Computed values

r2SCAN gives a Zn atom (bonded to 4 O; 2.49 Å from the defect) at interstitial H (charge -1; as a hydroxyl; nearest metals Zn at 2.5 Å, In at 2.7 Å, In at 2.7 Å, Ga at 2.9 Å and Ga at 3.6 Å) in amorphous InGaZnO4 of low density (4.75 g/cm³) (remark: not checked against measurements; a learned potential made the glass; it may ionize in a larger cell; metals trap two of the electrons, and in HSE06 such forms are almost never as stable as charge +1; without the cell's charged background, about 0.2 eV higher per unit of positive charge; with the core hole its sign may differ) a ΔEB(Zn 1s, initial state) with respect to the pristine-film Zn average of -0.27 eV and an initial-state Zn 1s core-level shift (CLS) from the same atom's binding energy in the pristine structure of -0.09 eV.